First-principles data

We ran HSE06+BSE on K2ScH5 in P4/mmm and found that its ground-state direct-exciton binding energy is 1.894 eV and its EX (lowest bright state) is 1.934 eV. Experimentally, unstrained S (α, orthorhombic, Fddd) has a refractive index of 2.0377 (at 589 nm, orthorhombic). We ran G0W0+BSE on S (sulfur) in P3₂21, no. 154 (+3% biaxial strain in the (11-20) plane) and found that its ground-state direct-exciton binding energy is 0.856 eV, its EX (lowest bright state) is 3.467 eV and its real part of the complex refractive index at 589 nm with excitonic effects is 2.386. When AgNbO₃ (silver niobate) in R3̄, no. 148 is calculated with HSE06+BSE, the ground-state direct-exciton binding energy is 0.618 eV, the EX (lowest bright state) is 3.305 eV and the real part of the complex refractive index at 589 nm with excitonic effects is 2.357. When C₁₀H₁₀Cl₂CdN₆O₂ in P1̄, no. 2 (+2.4% biaxial strain in the (001) plane) is calculated with HSE06+BSE, the ground-state direct-exciton binding energy is 2.483 eV. We ran HSE06+BSE on Mg₂SnS₄ in I4̄2m, no. 121 (+3.6% biaxial strain in the (100) plane, other dimensions held) and found that its ground-state direct-exciton binding energy is 0.763 eV, its EX (lowest bright state) is 2.838 eV and its real part of the complex refractive index at 589 nm with excitonic effects is 2.317. We ran HSE06+BSE on C₁₀H₁₆N₂O₂ in P1̄, no. 2 (at 1 GPa) and found that its ground-state direct-exciton binding energy is 1.446 eV, its EX (lowest bright state) is 2.759 eV and its real part of the complex refractive index at 589 nm with excitonic effects is 1.833. We ran HSE06+BSE on C₆H₅ClN₂ in P1̄, no. 2 and found that its ground-state direct-exciton binding energy is 1.143 eV and its EX (lowest bright state) is 2.402 eV. We ran HSE06+BSE on MgSnCl6 in P312 and found that its ground-state direct-exciton binding energy is 0.816 eV and its EX (lowest bright state) is 2.491 eV. Experiment gives CaWO4 (I41/a) a refractive index of 1.918 (scheelite, at 589 nm). When scheelite-type calcium tungstate is calculated with HSE06+BSE, the ground-state direct-exciton binding energy is 1.419 eV, the EX (lowest bright state) is 4.480 eV and the real part of the complex refractive index at 589 nm with excitonic effects is 2.058. We ran G0W0+BSE on NbVO₅ in P4/nmm, no. 129 (+2% uniaxial strain along [001]) and found that its ground-state direct-exciton binding energy is 0.573 eV and its real part of the complex refractive index at 589 nm with excitonic effects is 2.358. We ran HSE06+BSE on C₂CdN₂Se₂ in C2/m, no. 12 (at 0.5 GPa) and found that its ground-state direct-exciton binding energy is 0.729 eV and its EX (lowest bright state) is 2.606 eV. We ran HSE06+BSE on Ba3MgTa2O9 in P-3m1 (at 3 GPa) (remark: doubtful: the reference from which the result counts may be unsound) and found that its ground-state direct-exciton binding energy is 0.633 eV. When Sc2VAsO8 in Amm2 (+0.75% biaxial strain in the (001) plane) is calculated with G0W0+BSE, the ground-state direct-exciton binding energy is 1.246 eV, the EX (lowest bright state) is 4.484 eV, the reflectance R at λ = 589 nm is 11.08 % and the refractive index n (λ = 589 nm) is 1.998. When Cs2InCl5 in P4/mmm (-0.5% uniaxial strain along [100]) is calculated with HSE06+BSE, the ground-state direct-exciton binding energy is 1.344 eV and the real part of the complex refractive index at 589 nm with excitonic effects is 1.792.